Calculated properties

AM05 run on monoclinic NaPSe3 (C2/m) (remark: doubtful: it includes the strain energy of another functional's geometry) finished: formation energy per atom = -0.43 eV per atom
LDA run on CaAu2 (Imma) (remark: doubtful: it includes the strain energy of another functional's geometry) finished: formation energy per atom = -0.71 eV per atom
HSE06 run on monoclinic Pt2Ru4WTa (C2/m) finished: formation energy per atom = -0.38 eV per atom
OFR2 run on Ba2AlNbO6 (P4/mmm) (remark: doubtful: it includes the strain energy of another functional's geometry) finished: formation energy per atom = -3.04 eV per atom
PET-OMAD-S (machine-learned potential) run on Pb3Sn2SeTe4 (R3m) finished: formation energy per atom = -0.37 eV per atom
HSE06 run on tetragonal In5AuBa (P4/mmm) finished: formation energy per atom = -0.30 eV per atom
PBEsol run on trigonal Cu3RbO2 (P-3m1) finished: formation energy per atom = -0.71 eV per atom
HSE06 run on Nb2WMo (F-43m) (remark: doubtful: it includes the strain energy of another functional's geometry) finished: formation energy per atom = -0.08 eV per atom
r2SCAN+SOC run on trigonal Mg2Ag2Sr3P4 (P-3m1) finished: formation energy per atom = -1.01 eV per atom
SevenNet-l3i5 (machine-learned potential) run on trigonal Al2CaGe2O8 (P-3) finished: formation energy per atom = -2.46 eV per atom
WC run on quaternary Heusler MnCoNiSn (F-43m) finished: formation energy per atom = -0.10 eV per atom
r2SCAN-L run on Mg2AuRh (Fm-3m) finished: formation energy per atom = -0.52 eV per atom